Simulation summary

## CuCd2(PO4)2 in P-1, triclinic
constrained RPA (on PBEsol's bands without spin) results
ion-to-ion electron-transfer cost over the orbitals' spread due to hopping: 15.62
cRPA U/W ratio of the frontier d bands: 15.77
on-site Coulomb repulsion U in the frontier d bands from constrained RPA: 3.4 eV